DFT results

Compound & Case & Theory & Remark & (+1/0) charge transition level above the VBM of amorphous InGaZnO4 [eV] \\
\hline
an O vacancy with 2 N in place of 2 O beside it near the interface of amorphous Al2O3 on amorphous InGaZnO4 & 0.2 Å into the amorphous InGaZnO4 from interface 1 & HISS & one site in one model; a metastable level in HSE06; the same calculation in HSE06 missed its lab check & 2.55 \\
an O vacancy with added S near the interface of amorphous SiO2 on amorphous InGaZnO4 (model 2) & 6.6 Å into the amorphous InGaZnO4 from interface 1 & r2SCAN meta-GGA & one site in one model; one charge is only metastable; the glass itself may hold the carrier; the same calculation in HSE06 missed its lab check & -0.01 \\